{"compound": "Na3AgS2", "space_group": "Ibam", "system": "holes", "method": "r²SCAN with spin–orbit coupling", "max. power factor/τ (T = 300 K) [×10¹⁰ W/(m K² s)]": 13, "max. power factor/τ (T = 600 K) [×10¹⁰ W/(m K² s)]": 21, "max. power factor/τ (T = 900 K) [×10¹⁰ W/(m K² s)]": 25}
{"compound": "Sr5P4", "space_group": "Cmce", "system": "electrons", "method": "r²SCAN with spin–orbit coupling", "remark": "The undoped crystal's own electrons and holes change the coefficient by 10 μV/K or more up to 10¹⁸ per cm³ at 900 K, and the second set's often at heavier doping and lower temperature too. Those values hang on the gap, and on giving electrons and holes the same relaxation time. r2SCAN usually makes a gap too narrow. HSE06 gives these bands a gap of 1.49 eV", "max. power factor/τ (T = 300 K) [×10¹⁰ W/(m K² s)]": 39, "max. power factor/τ (T = 600 K) [×10¹⁰ W/(m K² s)]": 56, "max. power factor/τ (T = 900 K) [×10¹⁰ W/(m K² s)]": 63}
{"compound": "AgAuTe", "space_group": "C2/m", "system": "holes", "method": "HSE06 with spin–orbit coupling", "max. power factor/τ (T = 300 K) [×10¹⁰ W/(m K² s)]": 2.0, "max. power factor/τ (T = 600 K) [×10¹⁰ W/(m K² s)]": 7.3, "max. power factor/τ (T = 900 K) [×10¹⁰ W/(m K² s)]": 13}
{"compound": "CrN₂", "space_group": "#187", "system": "holes in the valence band", "method": "r²SCAN with spin–orbit coupling", "remark": "The undoped crystal's own electrons and holes change the coefficient by 10 μV/K or more up to 10¹⁸ per cm³ at 600 K and up to 10¹⁹ at 900 K, and the second set's often at heavier doping and lower temperature too. Those values hang on the gap, and on giving electrons and holes the same relaxation time. r2SCAN usually makes a gap too narrow. HSE06 gives these bands a gap of 0.47 eV", "peak relaxation-time-normalized power factor at 600 K with S at least 100 μV K⁻¹ in absolute value [×10¹⁰ W/(m K² s)]": 19}
{"compound": "LaCuZnP2", "space_group": "P3m1", "system": "electrons", "method": "HSE06 with spin–orbit coupling", "max. power factor/τ (T = 300 K) [×10¹⁰ W/(m K² s)]": 11, "max. power factor/τ (T = 600 K) [×10¹⁰ W/(m K² s)]": 28, "max. power factor/τ (T = 900 K) [×10¹⁰ W/(m K² s)]": 54}
{"compound": "MgCd4O5", "space_group": "I-4", "system": "electrons", "method": "HSE06 with spin–orbit coupling", "max. power factor/τ (T = 300 K) [×10¹⁰ W/(m K² s)]": 1.9, "max. power factor/τ (T = 600 K) [×10¹⁰ W/(m K² s)]": 5.3, "max. power factor/τ (T = 900 K) [×10¹⁰ W/(m K² s)]": 9.6}
{"compound": "Cu3NbO4", "space_group": "I-42m", "system": "electrons", "method": "HSE06 with spin–orbit coupling", "max. power factor/τ (T = 300 K) [×10¹⁰ W/(m K² s)]": 3.0, "max. power factor/τ (T = 600 K) [×10¹⁰ W/(m K² s)]": 8.4, "max. power factor/τ (T = 900 K) [×10¹⁰ W/(m K² s)]": 15}
{"compound": "AsP₃", "space_group": "#8", "system": "electron carriers", "method": "r²SCAN with spin–orbit coupling", "remark": "The undoped crystal's own electrons and holes change the coefficient by 10 μV/K or more up to 10¹⁸ per cm³ at 300 K, up to 10²⁰ at 600 K and up to 10²⁰ at 900 K, and the second set's often at heavier doping and lower temperature too. Those values hang on the gap, and on giving electrons and holes the same relaxation time. r2SCAN usually makes a gap too narrow. HSE06 gives these bands a gap of 0.55 eV", "max. power factor/τ (T = 300 K) [×10¹⁰ W/(m K² s)]": 21, "max. power factor/τ (T = 600 K) [×10¹⁰ W/(m K² s)]": 62, "max. power factor/τ (T = 900 K) [×10¹⁰ W/(m K² s)]": 110}
{"compound": "BaLaAgO3", "space_group": "P21/m", "system": "electrons", "method": "r²SCAN with spin–orbit coupling", "max. power factor/τ (T = 300 K) [×10¹⁰ W/(m K² s)]": 8.0, "max. power factor/τ (T = 600 K) [×10¹⁰ W/(m K² s)]": 20, "max. power factor/τ (T = 900 K) [×10¹⁰ W/(m K² s)]": 28}
{"compound": "ZrC₅H₅Br₃", "space_group": "#2", "system": "electron carriers", "method": "HSE06 with spin–orbit coupling", "remark": "The electrons are so heavy that they may hop rather than move in bands, which the calculation assumes", "max. power factor/τ (T = 300 K) [×10¹⁰ W/(m K² s)]": 4.1, "max. power factor/τ (T = 600 K) [×10¹⁰ W/(m K² s)]": 2.9, "max. power factor/τ (T = 900 K) [×10¹⁰ W/(m K² s)]": 2.1}
{"compound": "Y₃BiO₆", "space_group": "#36", "system": "holes in the valence band", "method": "HSE06 with spin–orbit coupling", "max. power factor/τ (T = 300 K) [×10¹⁰ W/(m K² s)]": 4.3, "max. power factor/τ (T = 600 K) [×10¹⁰ W/(m K² s)]": 9.0, "max. power factor/τ (T = 900 K) [×10¹⁰ W/(m K² s)]": 12}
{"compound": "Zn₂Sn₂As₃P", "space_group": "#5", "system": "electron carriers", "method": "HSE06 with spin–orbit coupling", "peak relaxation-time-normalized power factor at 300 K with S at least 100 μV K⁻¹ in absolute value [×10¹⁰ W/(m K² s)]": 0.97}
{"compound": "Ge₇Si₉", "space_group": "#6", "system": "electron carriers", "method": "r²SCAN with spin–orbit coupling", "remark": "The undoped crystal's own electrons and holes change the coefficient by 10 μV/K or more up to 10¹⁸ per cm³ at 600 K and up to 10¹⁹ at 900 K, and the second set's often at heavier doping and lower temperature too. Those values hang on the gap, and on giving electrons and holes the same relaxation time. r2SCAN usually makes a gap too narrow. HSE06 gives these bands a gap of 0.95 eV", "peak relaxation-time-normalized power factor at 300 K with S at least 100 μV K⁻¹ in absolute value [×10¹⁰ W/(m K² s)]": 10, "peak relaxation-time-normalized power factor at 600 K with S at least 100 μV K⁻¹ in absolute value [×10¹⁰ W/(m K² s)]": 37}
{"compound": "SnWO₄", "space_group": "#52", "system": "electron carriers", "method": "r²SCAN with spin–orbit coupling", "max. power factor/τ (T = 300 K) [×10¹⁰ W/(m K² s)]": 9.7, "max. power factor/τ (T = 600 K) [×10¹⁰ W/(m K² s)]": 21, "max. power factor/τ (T = 900 K) [×10¹⁰ W/(m K² s)]": 31}
{"compound": "soddyite (U₂SiO₈·2H₂O)", "system": "holes in the valence band", "method": "HSE06 with spin–orbit coupling", "max. power factor/τ (T = 300 K) [×10¹⁰ W/(m K² s)]": 6.8, "max. power factor/τ (T = 600 K) [×10¹⁰ W/(m K² s)]": 12, "max. power factor/τ (T = 900 K) [×10¹⁰ W/(m K² s)]": 14}
{"compound": "Ca₃(BH₄)₃(BO₃)", "space_group": "#36", "system": "electron carriers", "method": "HSE06 with spin–orbit coupling", "max. power factor/τ (T = 300 K) [×10¹⁰ W/(m K² s)]": 3.9, "max. power factor/τ (T = 600 K) [×10¹⁰ W/(m K² s)]": 11, "max. power factor/τ (T = 900 K) [×10¹⁰ W/(m K² s)]": 18}